{"formula": "Al-terminated NiAl(100) slab with one C atom substituted for Al in its uppermost atomic plane", "case": "off-site relaxation of C", "xc": "BEEF-vdW on rescaled rev-vdW-DF2 geometries", "remark": "the same calculation in rev-vdW-DF2 missed its lab check on pure metals; reference state: a host atom moved far off its site; reference state: metastable, as a structure with a displaced host atom lies lower", "solute segregation energy (zero at the corresponding site 5.7 Å deep, negative where this site is more stable) [eV]": -2.83}
{"formula": "silver", "sg": "Fm3̄m, No. 225", "case": "substitutional Au solute on the Ag site at a coherent (111) twin boundary", "xc": "RPBE on rescaled r2SCAN geometries (VASP)", "remark": "not checked against measurements", "E_seg at the site nearest the fault plane, negative for binding [eV]": 0.002, "minimum segregation energy among sites near the fault, negative if attractive [eV]": 0.001}
{"formula": "titanium", "sg": "P6₃/mmc, No. 194", "case": "bismuth on the titanium sublattice at the γus configuration for (101̄0) slip by 1/3[1̄21̄0]", "xc": "r2SCAN meta-GGA", "remark": "not checked against measurements; this method probably overstates the magnetism", "E_seg at the site nearest the fault plane, negative for binding [eV]": -0.243, "minimum segregation energy among sites near the fault, negative if attractive [eV]": -0.521}
{"formula": "hafnium nitride", "sg": "Fm3̄m, No. 225", "case": "Hf vacancy at the cation-centered (111) coherent twin boundary", "xc": "r2SCAN meta-GGA", "remark": "not checked against measurements; the reference site may not be converged", "E_seg at the site nearest the fault plane, negative for binding [eV]": 1.371, "minimum segregation energy among sites near the fault, negative if attractive [eV]": 0.342}